Computed values

| Crystal | Symmetry | Case | Theory | Result |
|---|---|---|---|---|
| CaAuIn2 | Cmcm | - | DFT (r2SCAN) | net magnetic moment 0.00 μB/atom |
| BaNi2Sb2 | I4/mmm | - | r2SCAN, for the best-conducting or the mean polarisation | energy of the lowest plasmon for the best-conducting or the mean polarisation 12.20 eV |
| ZrGa | No. 141 | - | DFT (r2SCAN) | formation energy 0.06 eV/atom |
| Pb2Ge10Te11I2 | No. 166 | spin polarisation off | r2SCAN+rVV10 | density 6.53 g/cm³; cohesive energy 3.22 eV/atom |